{"formula": "InxGa1−xAs (x = 0.1875)/Al0.125Ga0.875As0.8125Sb0.1875 heterojunction (substrate: GaAs(001))", "xc": "HSE06 + spin-orbit coupling", "CBO (Al0.125Ga0.875As0.8125Sb0.1875 relative to In0.1875Ga0.8125As) [eV]": 0.311, "VBO (In0.1875Ga0.8125As relative to Al0.125Ga0.875As0.8125Sb0.1875) [eV]": -0.157, "calculated bandgap of In0.1875Ga0.8125As [eV]": 1.02, "calculated bandgap of Al0.125Ga0.875As0.8125Sb0.1875 [eV]": 1.17}
{"formula": "film of hexagonal Cr2AlC (0001) on orthorhombic SrCaSi (001)", "xc": "r2SCAN+rVV10", "shortest film–substrate distance [Å]": 2.48, "interface dipole [eV]": 2.36}
{"formula": "film of cubic RuAl (100) on tetragonal CaO2 (001)", "xc": "r2SCAN+rVV10", "remark": "this method failed a lab check: work of separation", "W_sep [J/m^2]": 6.16}
{"formula": "I-4 Ni3P(110) on P-6m2 WC(10-10)", "xc": "r2SCAN+rVV10", "W_sep [J/m^2]": 3.33, "shortest film–substrate distance [Å]": 1.94, "contact potential across the interface [eV]": -0.617}
{"formula": "Pm-3n V3Ge(100) on Aea2 Si2CN4(100)", "xc": "r2SCAN+rVV10", "remark": "this method failed a lab check: work of separation", "W_sep [J/m^2]": 2.39}
{"formula": "cubic TbN (100)/cubic KF (100) stack", "xc": "r2SCAN+rVV10 with HSE06 band edges", "remark": "4f levels left out", "VBO (TbN relative to KF) [eV]": 6.41, "CBO (TbN relative to KF) [eV]": -1.26}
{"formula": "trigonal Pr2O2Se (0001)/cubic Ge (111) stack", "xc": "r2SCAN+rVV10 with HSE06 band edges", "remark": "4f levels left out", "VBO (Pr2O2Se relative to Ge) [eV]": -0.250, "CBO (Pr2O2Se relative to Ge) [eV]": 2.08}
{"formula": "cubic ZnRh2O4 (111)/rhombohedral InF3 (01-12) stack", "xc": "r2SCAN+rVV10 with HSE06 band edges", "VBO (ZnRh2O4 relative to InF3) [eV]": 4.41, "CBO (ZnRh2O4 relative to InF3) [eV]": 0.905}
{"formula": "film of cubic PbS (100) on tetragonal CaO2 (001)", "xc": "r2SCAN+rVV10", "W_sep [J/m^2]": 0.426, "shortest film–substrate distance [Å]": 2.86, "interface dipole [eV]": 0.196}
{"formula": "Pm-3m MgAu(100) on P4/nmm PbBrF(001)", "xc": "r2SCAN+rVV10", "remark": "this method failed a lab check: work of separation", "W_sep [J/m^2]": 0.629}
{"formula": "Cu (001) on top of NaTaO3 (010)", "xc": "r2SCAN+rVV10", "interfacial distance [Å]": 2.17}
{"formula": "film of cubic Au (111) on trigonal BaMg2P2 (10-11), coincidence cell 4", "xc": "r2SCAN+rVV10", "shortest film–substrate distance [Å]": 2.47, "interface dipole [eV]": 2.38}
{"formula": "SnS2 on MoO3", "xc": "HSE06 with r2SCAN's spin-orbit shift", "calculated bandgap of MoO3 [eV]": 3.04, "calculated bandgap of SnS2 [eV]": 2.46}
{"formula": "cubic PbSe (100)/tetragonal AlInP2 (100) [zincblende (110)] stack", "xc": "r2SCAN+rVV10 with HSE06 band edges", "VBO (PbSe relative to AlInP2) [eV]": 0.679, "CBO (PbSe relative to AlInP2) [eV]": -1.20}
{"formula": "film of monoclinic In2Si2O7 (010) on tetragonal CuAlS2 (101)", "xc": "r2SCAN+rVV10", "W_sep [J/m^2]": 1.48, "shortest film–substrate distance [Å]": 1.72, "interface dipole [eV]": -1.44}
{"formula": "Li/ZnSe (110) stack", "xc": "r2SCAN with HSE06 band edges", "remark": "this method failed a lab check: a barrier's change between two contacts on one III–V crystal; this method failed a lab check: a barrier's change between two nitrides or other such compounds on Si or Ge", "n-type Schottky barrier [eV]": -0.359, "p-type Schottky barrier [eV]": 2.65}